{"formula": "pyridine adsorbed on bare rutile GeO2(110)", "case": "adsorbed as the whole molecule, 0.93 per square nanometre", "xc": "ωB97M-V//r2SCAN+rVV10", "remark": "depends on the slab's thickness", "adsorption energy (negative if bound) [eV]": -2.02}
{"formula": "H_i in a-In-Sb-O (In:Sb = 5:1)", "case": "site-averaged, EF at the CBM, relative to ½H2", "xc": "HISS", "remark": "a learned potential made the glass; not checked against measurements; some of its traps are shallow in r2SCAN, and may ionise in a larger cell", "E_f (q = -1) [eV]": 0.27}
{"formula": "(101) surface of α-cristobalite SiO2 with 4.9 Q³ silanols/nm²", "case": "band of the antisymmetric Si-C stretch of CH3 bonded to Si (mixed with the motion of the slab's own bonds; rock of CH3 bonded to Si; 2 modes per cell) at the reacting site before the step O-SiMe3* + AlMe3 → O-AlMe2* + SiMe4 (earlier: SiMe3(NMe2) binds at O-H and loses NMe2 as HNMe2), A_cell = 1.6 nm²", "xc": "r2SCAN+rVV10", "remark": "not checked against measurements; less sure, as it couples to atoms that were held", "surface-normal component of the infrared intensity per cell [km/mol]": 0.4}
{"formula": "[Ir(CH3N5)(OH)(H2O)4]²⁺(aq)", "case": "octahedral, singlet, ligand bound by 1 ring N, protonated at ring N; ligand, in any protonation state: 5-aminotetrazolate", "xc": "B3LYP-D4/C-PCM with no outer waters", "bond distance d(O–H) for the H with the most positive atomic charge [Å]": 0.975, "zero-point vibrational energy [kJ mol⁻¹]": 482.9, "number of atoms directly bonded to the iridium atom": 6}
{"formula": "Ru(dmpd)2 adsorbed on Ru(10-15) precovered with 5.9 CO per nm²", "case": "1.69 nm² cell, dmpd: 2,4-dimethylpentadienyl", "xc": "r2SCAN+rVV10//rev-vdW-DF2", "remark": "the same calculation in rev-vdW-DF2 missed its lab check on clean surfaces", "adsorption energy E_ads (negative = bound) [eV]": -4.14}
{"formula": "the second transition state in the aqueous cleavage of the Ga-O bond of GaF2(H2O)-OGa(OH)2(H2O) (a cluster model of Ga2O3) by H3PO4", "case": "3 further explicit waters, etchant at 1 mol/L, a path on which the metal first binds the new group; at this point: Ga-O breaks", "xc": "ωB97M-V/SMD//B3LYP-D4", "Wiberg index of the scissile Ga–O bond to the leaving group": 0.07, "IAO charge on the central Ga atom [e]": 1.40, "IAO partial charge of the leaving oxygen atom [e]": -0.83}
{"formula": "clean GaP(110)", "case": "reaction GaCl3(g) → GaCl2* + Cl* (dissociative adsorption; GaCl2 goes to the P atom and Cl to the Ga atom) at two bonded surface atoms (bare Ga and bare P), 1.25 nm² cell", "xc": "rev-vdW-DF2//r2SCAN+rVV10", "remark": "r2SCAN+rVV10 missed its lab check on barriers", "activation energy from the adsorbed state [eV]": 0.75, "energy of the activated complex with the isolated reactants taken as zero [eV]": -1.51, "energy barrier in the reverse direction [eV]": 0.18, "overall ΔE‡ (greatest rise from any state to any that follows it) [eV]": 0.75}
{"formula": "otherwise H-covered Si(110)", "case": "reaction GeCl3* + H* → GeCl2* + HCl(g) (elimination from an adsorbed fragment; the group's Cl leaves with the other site's H) at two bonded surface atoms (Si-GeCl3 and Si-H), 1.25 nm² cell", "xc": "r2SCAN+rVV10", "remark": "its k-points omit Γ, so the gap may be too wide", "calculated initial band gap Eg of the thin slab with its surface states [eV]": 2.07, "calculated band gap of the thin slab after the reaction step (surface states included, any gas-phase product removed) [eV]": 1.77}
{"formula": "polar orthorhombic (Pca21) ZrO2 with Al on 12.5% of the cation sites and compensating vacancies on 3.12% of the O sites, with the dopants clustered on neighbouring sites", "case": "stress-free, Zr28Al4O62 cell", "xc": "HSE06 hybrid DFT", "remark": "not checked against measurements", "calculated Eg (counting any defect levels) [eV]": 5.16}
{"formula": "gas-phase ion-pair production with cation rearrangement (e⁻ + TaF4(NiPr2) → TaF3(NiPr2)⁺ + F⁻ + e⁻)", "xc": "r2SCAN-D4//ωB97X-D3(BJ)", "remark": "not checked against measurements", "0 K thermochemical threshold energy [eV]": 8.80}
{"formula": "adsorbed tantalum cluster of 2 atoms on clean ZrN(100)", "case": "energetically best arrangement flat on the substrate", "xc": "r2SCAN+rVV10", "min. d(Ta–Ta), intracluster [Å]": 2.48, "shortest distance to a surface N atom [Å]": 2.01, "Σq_Bader over the cluster atoms [e]": -0.16, "ms of the cluster (Hirshfeld, net) [μB]": 0.6, "cluster–support adhesion energy, E_adh (gas-phase cluster fixed in the adsorbed geometry as reference, positive for binding) [eV]": 8.15}
{"formula": "clean Si0.5Ge0.5(100)-p(2×2) with buckled dimers", "case": "O atom (bonded to H and C, and to Si of the surface) of intact adsorbed iPrOH, surface coverage 0.82 nm⁻²", "xc": "PBEsol ΔSCF on r2SCAN+rVV10 geometries", "remark": "not checked against measurements; one random arrangement of the alloy", "core-level O 1s binding-energy shift relative to O bonded to H and C in gaseous iPrOH [eV]": 0.65}
{"formula": "amorphous In-Zn oxide (In:Zn = 1:3)", "case": "O atom (bonded to 2 In and 2 Zn; 3.09 Å from the defect) at an O vacancy holding one H (charge -1; as H on metal; the missing O was bonded to 1 In and 3 Zn; nearest metals In at 1.5 Å, Zn at 1.8 Å, Zn at 1.9 Å, Zn at 2.2 Å and In at 3.3 Å)", "xc": "r2SCAN meta-GGA", "remark": "not checked against measurements; a learned potential made the glass; it may ionize in a larger cell; metals trap two of the electrons, and in HSE06 such forms are almost never as stable as charge +1; without the cell's charged background, about 0.2 eV higher per unit of positive charge; with the core hole its sign may differ", "initial-state contribution to the O 1s binding energy shift from the average over O atoms in the defect-free film [eV]": 0.10, "change in the atom's initial-state O 1s binding energy on introducing the defect [eV]": -0.06}
{"formula": "polar orthorhombic ZrO2 (space group 29) with cation-site Ca at 6.25% and compensating O vacancies on 3.12% of the O sublattice", "case": "polar-phase (001) in-plane lattice, ε∥ = -2%, this phase in its lowest-energy epitaxial orientation, single quasirandom Zr30Ca2O62 supercell", "xc": "HSE06 on r2SCAN+rVV10 geometries", "remark": "not checked against measurements; the monoclinic phase is strongly distorted", "ΔE relative to the m-phase film [meV per formula unit]": 4.9}
{"formula": "shorted FeCAP made of (001)-oriented Pca21 Hf0.5Zr0.5O2 and (100)-oriented, oxygen-terminated RuO2 electrodes", "case": "8 cation planes thick, ordered alloy, rutile RuO2 strained to fit the film, abrupt single-domain model, polarization counted from cubic fluorite, with 1/2 H added for each outermost cation at its top interface, at the top electrode", "xc": "TASK on r2SCAN+rVV10 geometries", "remark": "the same calculation in r2SCAN+rVV10 missed its lab check; an electrode reconstructed; sensitive to spin; includes any change in the interface's bonding", "change in electron Schottky barrier height on polarization reversal (P away from minus toward the electrode) [eV]": 0.98}
{"formula": "SiH2Cl2 adsorbate on graphite(0001)", "case": "adsorbed as the whole molecule, 0.77 per square nanometre", "xc": "r2SCAN+rVV10", "slab deformation energy [eV]": 0.00, "adsorbate distortion energy [eV]": 0.00, "E_int between the deformed adsorbate and surface [eV]": -0.37, "E_ads,nl (nonlocal dispersion part of the adsorption energy) [eV]": -0.27, "ΔZPE of adsorption [eV]": 0.01, "highest-frequency harmonic mode of the adsorbate [cm⁻¹]": 2274}
{"formula": "In-Ga-O in the amorphous phase (In:Ga at. ratio 2:1)", "case": "O atom (bonded to 3 In and 1 Ga; 3.83 Å from the defect) at interstitial H (charge +1; as a hydroxyl; nearest metals Ga at 2.4 Å, Ga at 2.4 Å, Ga at 2.4 Å, In at 2.8 Å and In at 2.9 Å)", "xc": "r2SCAN meta-GGA", "remark": "such values missed their lab check; a learned potential made the glass", "C_Q (e²qQ/h) of ¹⁷O [MHz]": 3.06, "asymmetry parameter of the nuclear quadrupole interaction": 0.47}
{"formula": "galena (PbS)", "sg": "Fm-3m", "case": "Sn-for-S substitution", "xc": "DD-RSH-CAM", "minimum Sn–S interatomic distance in charge state +4 [Å]": 2.55, "tin displacement from the lattice site in the +4 charge state [Å]": 2.13, "minimum Sn–Pb interatomic distance in charge state -2 [Å]": 2.96, "tin displacement from the lattice site in the -2 charge state [Å]": 0.01}
{"formula": "Li/Ti co-doped zinc-blende GaN (8.33% Li and 16.7% Ti, as fractions of cation sites)", "case": "fully relaxed, single Ga36Ti8Li4N48 SQS", "xc": "r2SCAN meta-GGA", "remark": "not checked against measurements", "cell parameter a [Å]": 4.522}
{"formula": "InP", "case": "Cd-for-In substitution complexed with the H interstitial, charge 0, C3v symmetry, local vibrational mode: the highest of 3 found about its light atoms, mainly a stretch of P-H", "xc": "r2SCAN meta-GGA", "vibrational frequency in the harmonic approximation [cm⁻¹]": 2403, "harmonic frequency calculated in the 64-atom host supercell with one k-point [cm⁻¹]": 2419, "wavenumber ν̃ in the harmonic approximation for ²H on the defect's H site [cm⁻¹]": 1723}
{"formula": "β-Si3N4", "sg": "P63/m", "case": "Mg on Si's site next to P on Si's site, charge 0, spin 1/2, about C1 symmetry, nucleus: N with 1 P at 1.69 Å and 2 Si at 1.78 Å, 2.9 Å from the atom with the most spin", "xc": "PBEsol on HSE06 geometries", "¹⁴N Fermi contact hyperfine constant [MHz]": 1.81, "¹⁴N dipolar HFCC A_dip (A∥ = A_iso + 2A_dip) [MHz]": 2.29, "quadrupolar coupling constant CQ for nitrogen-14 [MHz]": -2.53, "Voronoi spin population of the atom [electrons]": 0.041}
{"formula": "Sr-Sn co-doped wurtzite AlN with 12.5% Sr and 12.5% Sn on the cation sites", "case": "zero stress, single Al36Sr6Sn6N48 SQS, lowest-energy unconstrained switching path found, 48 f.u. reversed", "xc": "DFT-LDA", "remark": "not checked against measurements", "energy barrier for polarization reversal [meV per formula unit]": 71.4}
{"formula": "monoclinic Ga2O3", "case": "Fe-for-Ga substitution complexed with a Mg-for-Ga substitution, charge -1, spin 5/2, on the Ga site with 6 O at a mean 2.00 Å and the Ga site with 6 O at a mean 2.00 Å, about C1 symmetry, nucleus: Ga with 4 O at 1.81 to 1.87 Å, 3.26 Å from the atom with the most spin", "xc": "PBEsol on HSE06 geometries", "e²qQ/h for ⁶⁹Ga [MHz]": -16.3, "Voronoi spin population of the atom [electrons]": 0.014}
{"formula": "F-precovered Ir(211) (14.6 F per nm²) with adsorbed NH2", "case": "lateral cell area: 1.09 nm²", "xc": "rev-vdW-DF2", "remark": "this method missed its lab check on clean surfaces; the layer rearranges into a higher form than its reference, and a lower one may exist; the layer has a lower arrangement that the search missed", "formation energy (reference species: NH3(g), H2(g)) [eV]": -0.60, "adsorption energy difference from the bare surface (positive if weaker) [eV]": 0.70}